| Crystal | Symmetry | Theory | Formation energy [eV/atom] | measured |
|---|---|---|---|---|
| rhombohedral VCr₃O₆ | R3 | r2SCAN+U+rVV10 | -2.41 | - |
| monoclinic Al₄AgK₃O₈ | P2₁/c | r2SCAN+rVV10 | -2.66 | - |
| MgZnGe2As4 | I-4 | r2SCAN | -0.28 | - |
| rhombohedral Ni₄SiP₆S | R3 | r2SCAN | -0.44 | - |
| rhombohedral AlSiCN | R3m | r2SCAN | -0.91 | - |
| cubic La₂BaO₄ | Fd3̄m | HSE06 | -3.25 | - |
| tetragonal Be₃MgTe₄ | I4̄2m | r2SCAN+rVV10 | -0.55 | - |
| antipolar orthorhombic ZrO₂ | - | r2SCAN | -3.73 | ZrO2 (baddeleyite, P21/c): formation enthalpy -258.2 kcal/mol, or -3.732 eV/atom |
| rhombohedral Zr₃Pb₄GeO₁₂ | R3m | HSE06 | -2.24 | - |
| tetragonal RuScSb | P4₂/mmc | r2SCAN | -0.63 | - |
| monoclinic GaIn₆ | P2₁/c | r2SCAN | 0.00 | - |
| hexagonal TiZrSi | P6̄2m | r2SCAN | -0.84 | - |
| tetragonal Fe₂Mn₂AsSe₂ | P4/nmm | r2SCAN | -0.51 | - |
| tetragonal In₁₀Li₅As | P4/mmm | r2SCAN+rVV10 | -0.23 | - |
| monoclinic Sn₃InGeTe₅ | Cm | r2SCAN+rVV10 | -0.24 | - |
| NiPtO2 | Pmna | r2SCAN+U | -0.85 | - |